{"formula": "Cu65Al35 in the amorphous state", "case": "rapidly cooled from the melt, vibrations excluded", "xc": "LDA + Kubo-Greenwood on PBEsol geometries", "remark": "the same calculation in r2SCAN missed its lab check on glasses; one sample is partly crystalline; a learned potential made the glass", "residual resistivity [uOhm cm]": 69.0}
{"formula": "the gas-phase reaction SnMe3(NHMe) → SnHMe3 + HN=CH2", "xc": "PBE0-D3(BJ)", "magnitude of the imaginary vibrational frequency at the first-order saddle point [1/cm]": 769, "C-H distance of the breaking bond at the TS [Å]": 1.425, "Sn-N distance of the breaking bond at the TS [Å]": 2.467, "length of the incipient Sn-H bond at the first-order saddle point [Å]": 1.932}
{"formula": "diamond cubic Si", "sg": "Fd-3m", "case": "Sn on Si's site next to interstitial Si, charge +1, spin 1/2, about Cs symmetry, nucleus: Si with 4 Si at 2.35 to 2.38 Å, 3.06 Å from the atom with the most spin, mean of 2 alike", "xc": "hybrid DFT (HSE06)", "remark": "this charge is never the stable one", "net spin within the atom's Voronoi cell [electrons]": 0.021, "s-projected spin magnetization within the atom's PAW sphere [electrons]": 0.002, "local p-channel spin population (PAW-sphere projection) [electrons]": 0.002, "Nd↑ − Nd↓ in the atom's PAW sphere [electrons]": 0.002}
{"formula": "α-cristobalite SiO2(101) with 2.4 OSiMe3 and 2.4 OH per nm²", "case": "C atom (in C7H6O; bonded to H and 2 C; one of 5 alike) of reacted benzaldehyde (turned into C8H9O (with CH3 from the slab, on Si)), coverage 0.61 per nm²", "xc": "HSE06 ΔSCF on r2SCAN+rVV10 geometries", "remark": "its lab check passed, but had no case like this; one of several forms of this termination; other products may be lower", "C 1s binding energy (referenced to the vacuum level of the adsorbate-free surface, calibrated to one measured line) [eV]": 289.13}
{"formula": "Se_ad on free-standing ML 2H-MoTe2", "xc": "rev-vdW-DF2", "favored charge state with the Fermi energy at the gap centre [e]": 0.00}
{"formula": "surface-fluorinated monoclinic HfO2(-111) (F areal density 18.3 nm⁻²)", "case": "one impact of a neutral 15 eV Ar atom, incident along the normal, aimed at a point 0.1 Å from the highest atom, which is F, on a line that passes 0.08 Å from F 1.8 Å above the top and 0.69 Å from Hf at the top, slab at 0 K", "xc": "PBEsol on r2SCAN geometries", "remark": "not checked against measurements; one trajectory, not a mean", "reaction energy for initial slab + free projectile → relaxed slab + outgoing species at rest [eV]": 1.32}
{"formula": "electron-impact dissociative attachment of SiHF2Br gas forming SiHF2 and Br⁻", "xc": "ωB97M-V//ωB97X-D3(BJ)", "remark": "not checked against measurements", "0 K thermochemical limit for the reaction [eV]": 0.98}
{"formula": "a free-standing (110) film of 12 cation layers cut from anatase (I41/amd) TiO2", "case": "with 1 H2O taken up on each face per 25 Å² cell", "xc": "one-shot HSE06 on r2SCAN+rVV10 orbitals and geometries", "remark": "not checked against measurements; these methods wrongly put other TiO2 phases below rutile", "energy with respect to bulk rutile (P42/mnm) and gas-phase H2O at 0 K [meV per cation]": -4.0, "relative energy of the corresponding bulk phase (bulk rutile, P42/mnm, taken as zero) [meV per cation]": -90.5}
{"formula": "amorphous In-Ga-Zn oxide (In:Ga:Zn = 1:3:2)", "case": "Ga atom (bonded to 4 O; 3.97 Å from the defect) at an O vacancy holding one H (charge +1; as H on metal; the missing O was bonded to 2 Ga and 1 Zn; nearest metals Ga at 1.7 Å, Zn at 1.9 Å, Ga at 2.1 Å, Ga at 2.9 Å and In at 3.5 Å)", "xc": "DFT (r2SCAN)", "remark": "such values missed their lab check; a learned potential made the glass; the sign means little, as η is near 1", "NQCC C_Q for Ga-71 [MHz]": -14.7, "quadrupolar asymmetry": 0.97}
{"formula": "beta-Ga2O3", "case": "defect pair of Li incorporated on the Ga sublattice and H at an interstitial site, charge -1, at a 4-fold site of Ga, Cs symmetry, atom: the defect's Li, with 4 O and 1 H as neighbours", "xc": "DFT (r2SCAN)", "largest principal self-force constant with all other atoms frozen [eV/Å²]": 10.3, "on-site force constant along the intermediate principal axis (all other atoms fixed) [eV/Å²]": 7.11, "self-force constant along the softest principal axis with the rest of the lattice frozen [eV/Å²]": 3.80}
{"formula": "AlN(10-10), with one NH2 on each top Al and one H on each top N", "case": "F atom (in F5W; bonded to W) of the adsorbed product of the step N-H* + WF6 → N-WF5* + HF, coverage 1.08 per nm²", "xc": "PBEsol ΔSCF on r2SCAN+rVV10 geometries", "remark": "not checked against measurements; the product may have lower forms", "F 1s BE shift (reference: F attached to W in WF6 vapor) [eV]": -5.99}
{"formula": "tetragonal ZrO2", "case": "Cu incorporated on the Zr sublattice", "xc": "DFT (r2SCAN)", "remark": "this charge state isn't settled", "distance between Cu and its nearest neighbor O in the +7 charge state [Å]": 1.80, "off-center displacement of Cu (charge state +7) [Å]": 0.96, "distance between Cu and its nearest neighbor O in the +6 charge state [Å]": 1.81, "off-center displacement of Cu (charge state +6) [Å]": 0.87}
{"formula": "N2H4 adsorbed on the Rh(111) surface precovered with 3.0 × 10^14 CH2CHCH2/cm²", "case": "cell cross-section 1.01 nm^2", "xc": "rev-vdW-DF2", "adsorbate net charge from Bader charge analysis [e]": 0.17, "change in work function due to adsorption [eV]": -0.06, "top harmonic vibrational frequency of the adsorbed species [1/cm]": 3387}
{"formula": "C11b WSi2 (203)[010] symmetric tilt grain boundary", "xc": "DFT (PBEsol)", "remark": "not checked against measurements; a lower structure may exist", "GB energy [J m-2]": 2.137}
{"formula": "isolated Be⁰–Ti⁰ atom pair", "case": "lowest-energy state found, classical scattering from the repulsive branch, as a function of c.m. collision energy", "xc": "scalar-relativistic ωB97M-V", "remark": "not checked against measurements", "σm at 100 eV [Å²]": 1.76, "σm at 300 eV [Å²]": 0.901, "σm at 1000 eV [Å²]": 0.359, "σm at 3000 eV [Å²]": 0.135}
{"formula": "wurtzite ZnO", "sg": "P63mc", "case": "C on O's site, charge +1, spin 3/2, about C3v symmetry, nucleus: O with 4 Zn at 1.93 to 2.00 Å, 3.22 Å from the atom with the most spin, mean of 9 alike", "xc": "r2SCAN on HSE06 geometries", "remark": "this charge is never the stable one", "quadrupolar coupling constant χ of oxygen-17 [MHz]": -0.63, "net spin within the atom's Voronoi cell [electrons]": 0.046}
{"formula": "InGaZnO4 (amorphous)", "case": "O atom (neighbours Ga at 1.90 Å (which has 4 O), In at 2.12 Å (5 O), In at 2.30 Å (5 O), In at 2.59 Å (6 O); 3.93 Å from the defect) at an O vacancy (charge +2; the missing O was bonded to 1 In, 1 Ga and 1 Zn; nearest metals In at 2.2 Å, Ga at 2.4 Å, Zn at 2.7 Å, Zn at 2.8 Å and In at 3.2 Å)", "xc": "LAK ΔSCF on r2SCAN geometries", "remark": "not checked against measurements; a learned potential made the glass; without the cell's charged background, about 0.2 eV higher per unit of positive charge", "ΔEB(O 1s) with respect to the pristine-film O average [eV]": 0.46}
{"formula": "the gas-phase reaction Zr(CH3O)(MeCp)2(CH3) → Zr(HCHO)(MeCp)2 + CH4", "xc": "ωB97M-V//PBE0-D3(BJ)", "remark": "this method missed its lab check on main-group barriers", "single-step activation enthalpy at 298 K [kJ mol⁻¹]": 144.4}
{"formula": "AcOOH-mediated oxidation of the silicon model compound Si(OH)F2–SiH3 at its Si–Si bond in water", "case": "extra explicit H2O: 3, etchant: 1 mol/L, reaction type: multistep oxidation", "xc": "PBE0-D3(BJ)/SMD//B3LYP-D4", "remark": "this method missed its lab check", "ΔG‡ at 25 °C (maximum rise in G from the reactants or any prior minimum) [kJ mol⁻¹]": 44.0, "log10(k_Eyring/s⁻¹) per bond at 25 °C with 1 mol/L etchant": 5.1}
{"formula": "(21-32) twin boundary in WC-type WC", "xc": "LAK + Landauer transport", "remark": "the same calculation in r2SCAN missed its lab check on pure metals' clean boundaries", "RA product [fΩ m²]": 10.1, "electron reflection coefficient R (mean) [%]": 67.9, "Landauer G/A [×10¹⁵ S/m²]": 0.06742}
{"formula": "the reaction CH3CH(CH3)NC(CH3)N* + O* → CH3C(CH3)NC(CH3)N* + OH* on Cu(111)", "xc": "optB88-vdW//rev-vdW-DF2", "remark": "not checked against measurements", "reaction energy at infinite separation of the adsorbed species [eV]": -0.12}
{"formula": "Al(N(CH3)2)I* → Al(N(CH3)2)* + I* on the Al/Sc-terminated Al3Sc(111) surface", "xc": "optB88-vdW//rev-vdW-DF2", "remark": "the same calculation in rev-vdW-DF2 missed its lab check", "reaction barrier measured from the adsorbed reactant [eV]": 0.32}
{"formula": "aqueous [ZrF5(H2O)]⁻", "case": "octahedral, singlet", "xc": "B3LYP-D4/C-PCM with no outer waters", "highest harmonic frequency [1/cm]": 3827}
{"formula": "oxygen vacancy near the a-Al2O3/a-InGaZnO4 interface", "case": "5.1 Å into the amorphous Al2O3 from interface 2, total charge 0, reaction: the O vacancy + H2 → 2 H on its cations", "xc": "DFT (r2SCAN)", "remark": "one path at one site in one model; not checked against measurements", "initial-state energy, EIS, with the lone neutral site and H2 in the gas phase as the energy zero [eV]": 0.80, "energy of the transition state with respect to the neutral site plus free H2 [eV]": 1.37, "energy change from the isolated neutral site and gaseous H2 to the final state [eV]": -0.29}